## ordered CdTe₀.₇₅Se₀.₂₅ (Pmm2)
G₀W₀@r2SCAN results
calculated G₀W₀ quasiparticle band gap: 1.59 eV